Calculated properties

AgCs₂PBr₆ (Fm3̄m) was studied in LDA, where its hole mass (harmonic mean over directions) equals 0.372 m_e.
Within SCAN, VMgNaO₄ (Cmcm) is found to have a hole mass (harmonic mean over directions) of 2.752 m_e.
Ga₆P₃As₂Sb (Pmm2) was studied in r2SCAN, where its hole mass (harmonic mean over directions) equals 0.175 m_e.
Within rev-vdW-DF2, Ag2CdSiS3Te (Cm) is found to have a hole mass (harmonic mean over directions) of 0.795 m_e.
ZnLiCsSe₂ (I4̄m2) was studied in HLE17, where its hole mass (harmonic mean over directions) equals 0.883 m_e.
Within PBEsol, cubic cadmium selenide (F4̄3m) is found to have a hole mass (harmonic mean over directions) of 0.124 m_e, a shear modulus (Hill average) of 15.38 GPa, a Young's modulus (Hill average) of 42.04 GPa, an elastic constant C11 of 64.06 GPa, an elastic constant C12 of 46.51 GPa and an elastic constant C44 of 22.39 GPa. Measurements on CdSe (F-43m) find a Young's modulus of 53 GPa (film, on GaSb (211)B substrate, nanoindentation). Measurements on CdSe (P63mc) find a hole mass of 0.6 m_e (density-of-states) and a shear modulus of 15.3 GPa.
Within r2SCAN, ScPb2TaO6 (Amm2) is found to have a hole mass (harmonic mean over directions) of 0.619 m_e.
Within HLE16, Ga₃In₂P₃As₂ (R3m) is found to have a hole mass (harmonic mean over directions) of 0.218 m_e.